formula & symmetry & theory & volume per atom [Å³ per atom] \\
\hline
Mg$_{11}$Ga$_{18}$S$_{36}$ & #1 & r²SCAN & 23.3 \\
Y8RhSe7 & Cmmm & r²SCAN & 24.1 \\